Computed values

Formula; Space group; System; Theory; Remark; Result
Al₃Se₂S; P3m1; at 3 gigapascals; r2SCAN+D3(BJ); -; B_0 55 GPa
LaLuMn₂Al₆; Fm3̄m; -; r²SCAN; -; ΔE_f -0.2 eV atom⁻¹
MnPdSeS₃; Cm; uniaxial strain ε = +1.6% along [010]; SCAN+rVV10; -; theoretical band gap 0.0 eV
Ti₃Si₄C₇; R3m; +2.4% equibiaxial strain in (0001); HLE16; -; direction-averaged hole mass m_h (harmonic mean) 2.860 m_0
B₂AsBi; R3m; +2% strain along [112̄0], no Poisson relaxation; r²SCAN; -; "strain-induced change in total energy 4.568 meV atom⁻¹; uniaxial stress (tension positive) 4.172 GPa"
Ni₅AlSe₂; I4/mmm; +0.75% equibiaxial strain in (001); TASK; -; theoretical band gap 0.0 eV
AgIrCu₂Al₂; Fmm2; -; HSE06; -; theoretical band gap 0.0 eV
Co₈BC₃; C2/m; AFM stacking of FM (010) layers; HSE06; -; theoretical band gap 0.0 eV
Lu₃Sb₂Te; P6₃/mmc; -; PET-MAD-S 1.6 (machine-learned potential); -; "elastic constant C44 58.42 GPa; polycrystalline Poisson's ratio ν (Hill average) 0.238; longitudinal sound velocity v_l (polycrystalline) 3.694 km s⁻¹; transverse elastic wave velocity in the polycrystal 2.167 km s⁻¹; elastic-constant Debye temperature T_D 236.7 K"
C₈H₆N₂O₂Se₄; P1̄; lattice fixed to that of C₈H₆N₂O₂S₄; HSE06+D3(BJ); -; theoretical band gap 1.1 eV
CdNiO₂; Pmmm; -; PBEsol; -; theoretical band gap 0.0 eV
Y₅HfZn₆; Immm; -; PBEsol; -; V/N 21 Å^3/atom
Pd₂Si; P6₃/mmc; -; vdW-DF; -; near-Fermi-level density of states (DOS, window half-width ≈ 0.2 eV) 0.435 states/eV per atom
Cu2ZnO4; I41/a; -1.2% biaxial strain in the (001) plane; r²SCAN; -; "lattice parameter along the a axis 5.284 Å; lattice parameter c 9.582 Å; crystallographic density D_x 6.368 g/cm³; average distance from each atom to its closest neighbor 1.863 Å; smallest first-neighbour distance of copper 1.823 Å; maximum first-shell Cu–neighbour separation r_max 1.841 Å"
Cu₂Co₂Al₇; C2/m; -; MACE-MPA-0 (machine-learned potential); -; V/N 14 Å^3/atom
RbLiHgTe2; I-4m2; on the lattice of CsLiHgTe2; AM05; -; "Voigt–Reuss–Hill shear modulus 7.67 GPa; E_Hill 19.86 GPa; elastic constant C11 41.86 GPa; elastic constant C12 1.93 GPa; elastic constant C13 7.90 GPa"
C₆I₆; P2₁/c; -; r2SCAN+D3(BJ)-ATM; -; direction-averaged hole mass m_h (harmonic mean) 1.596 m_0
CaIrAlO₆; P3̄1c; -; GAM; -; ΔE_f -1.4 eV atom⁻¹
InAl₂GaN₃As; Pm; -; r²SCAN; -; ΔE_f -0.7 eV atom⁻¹
BaMg₂Si₂O₇; C2/c; uniaxial strain ε = +2% along [100]; r²SCAN; -; electron effective mass 0.43 m_0
MnCrP₂; P6₃/mmc; lattice fixed to that of MnWP₂; AM05; -; net magnetization 0.4 Bohr magnetons per atom
CaGa₂GeO₆; R3̄; -; HSE06; -; theoretical band gap 5.5 eV
Nb₂Mo₃Ru₃; Cmmm; -; r²SCAN; -; near-Fermi-level density of states (DOS, window half-width ≈ 0.2 eV) 0.891 states/eV per atom
Si₂CN₄; Aea2; -4.5% equibiaxial strain in (010); PBEsol; doubtful; direction-averaged hole mass m_h (harmonic mean) 1.793 m_0